Calculated properties

compound; symmetry; case; method; ρλ along the c-axis [10⁻¹⁶ Ω m²]
hcp zinc; P6_3/mmc; -; DFT (PBE); 8.650
LaNi2P2; I4/mmm; -; DFT (PBE); 12.91
lanthanum platinum borocarbide (LaPt2B2C); I4/mmm; -; DFT (PBE); 10.88
ω-titanium; -; pressure: 12 GPa; DFT (PBE); 12.74
LaNi2Ge2; I4/mmm; -; DFT (PBE); 9.677
Sn2S2SeTe; P3m1; -; PBE+D3(BJ); 121.9
Zr2Cd; I4/mmm; -; DFT (PBE); 17.38
AgNiAl2; P-6m2; -; DFT (PBE); 9.838
NiAl2; P-3m1; -; DFT (PBEsol); 8.862
WCoGe2Si2; P4/mmm; on the lattice of WMoGe2Si2; DFT (PBEsol); 22.61
Pd2In3; P-3m1; -; DFT (PBE); 20.02
Hf2ZrCN2; P3m1; -; DFT (PBE); 11.22